DFT results

Fe2PtAl3 (P4/mmm), +2% uniaxial strain along [100] by PET-OMat-S (machine-learned potential) => strain energy per atom 1.972 meV per atom, stress along the uniaxial loading direction (positive for tension) 2.461 GPa
FeCu4Ni4 (I4/mmm) by r2SCAN => net magnetization 0.58 μ_B/atom
VMnIrRh (Pmmm) by v2-sregTM (remark: doubtful) => net magnetization 0.42 μ_B/atom
Pt2SnGeSe2 (P21), -4.5% biaxial strain in the (001) plane, other dimensions held by r2SCAN => strain energy per atom 89.61 meV per atom, average in-plane normal stress (+ tensile, − compressive) -17.83 GPa